[LDA] MgBeSe2 in Cm, (010) surface, 9.6 Å film: electron affinity = 3.51 eV
[SCAN+rVV10] Na2CrF4 in P21/c, (010) surface, 4.7 Å film: electron affinity = 1.46 eV
[rVV10] AsSBr in P2₁/m, No. 11, 2D slab, 3L: electron affinity = 5.14 eV
[vdW-DF3-opt2] MgBa₂AsSb, (100)-oriented slab, roughly 10 angstroms thick, using the ordered phase's crystallographic axes: electron affinity = 3.09 eV
[r2SCAN] ZnCsBr₃ (001) surface in C2/m, No. 12, film 11.6 angstroms in thickness: electron affinity = 1.95 eV
[PBEsol] AlAg₂F₅ (010) surface in Immm, No. 71, film 14.0 angstroms in thickness: electron affinity = 5.90 eV
[WC] FeSbSe (010) surface in P2₁/c, No. 14, film 6.0 angstroms in thickness: electron affinity = 4.52 eV
[optB86b-vdW] Si₂GeSn (010) surface in Fmm2, No. 42, hydrogen-terminated film, 14.5 Å thick: electron affinity = 4.01 eV
[HSE06] ZnCdMg₂Te₄ (112̄0) surface in R3m, No. 160, film 6.7 angstroms in thickness: electron affinity = 3.21 eV
[vdW-DF3-opt2] HfPt2O6 in P-31m, (11-20) surface, 10.4 Å film: electron affinity = 6.32 eV
[SG4] ZnHgMg₂Te₄ (112̄0) surface in P3m1, No. 156, film 11.2 angstroms in thickness: electron affinity = 3.78 eV
[r²SCAN+SOC] CuSrAs (112̄0) surface in P6₃/mmc, No. 194, film 4.2 angstroms in thickness: electron affinity = 2.46 eV
[LDA] GaAgSTe (010) surface in Cc, No. 9, film 4.2 angstroms in thickness: electron affinity = 3.89 eV
[r2SCAN] Al₅ScN₆ (101̄0) surface in P31m, No. 157, film 14.3 angstroms in thickness: electron affinity = 2.54 eV
[HISS] SnPb₂S₃ (010) surface in Pmmn, No. 59, film 6.2 angstroms in thickness: electron affinity = 3.40 eV
[PBEsol] CsRbLa2O4 in P-6m2, (11-20) surface, 3.7 Å film: electron affinity = 0.98 eV
[r²SCAN+rVV10] K₂GeF₆ (111) surface in Fm3̄m, No. 225, film 14.2 angstroms in thickness: electron affinity = 1.15 eV
[HISS] Hf₂N₂O (010) surface in P2₁/m, No. 11, film 5.1 angstroms in thickness: electron affinity = 1.98 eV
[HSE06] GdNaSe₂ (112̄0) surface in R3̄m, No. 166, film 6.2 angstroms in thickness: electron affinity = 2.86 eV
[r²SCAN+D4] RbGaSbH in P3m1, (11-20) surface, 10.9 Å film: electron affinity = 2.39 eV
[OFR2] IrAsTe, (010)-oriented slab, t ≈ 12 Å, outermost Te atoms replaced with Se: electron affinity = 4.51 eV
[MGGAC] Ca2AuO2Br in R-3m, (11-20) surface, 9.4 Å film: electron affinity = 1.82 eV
[r2SCAN] Rb2CdF2Cl2, (100) film, about 9 Å thick (on the ordered crystal's own axes), with Hg for the outermost Cd: electron affinity = 2.47 eV
[r2SCAN] RbPO₃ (100) surface in P2₁/c, No. 14, film 11.9 angstroms in thickness: electron affinity = 0.71 eV
[SOGGA] WZn₂O₄ (001) surface in C2/c, No. 15, film 8.7 angstroms in thickness (remark: doubtful: the cells may differ in a second way, such as a distortion that only some of them made, so their differences needn't come from the stated change): electron affinity = 3.58 eV
[BEEF-vdW] MoWS₄ in Cmm2, No. 35, 2D slab, 3L: electron affinity = 4.45 eV
[PBEsol] Cd₃Mg₂STe₄ (100) surface in Imm2, No. 44, film 4.5 angstroms in thickness: electron affinity = 3.33 eV
[AM05] PdKCsH₄ (100) surface in I4̄m2, No. 119, film 12.1 angstroms in thickness: electron affinity = 1.36 eV
[HSE06+D3(BJ)] Sb₂S₃ in P2₁/m, No. 11, 2D slab, 3L: electron affinity = 3.87 eV
[HISS] CuGd₃O₆ (110) surface in P1̄, No. 2, film 11.8 angstroms in thickness (remark: doubtful: the cells may differ in a second way, such as a distortion that only some of them made, so their differences needn't come from the stated change): electron affinity = 4.52 eV
[LDA] RhNaRb₂Cl₆ (112̄0) surface in P3̄m1, No. 164, film 10.4 angstroms in thickness: electron affinity = 4.54 eV
[PBEsol] GeSi₂ (101) surface in I4₁/amd, No. 141, hydrogen-terminated film, 15.2 Å thick: electron affinity = 3.72 eV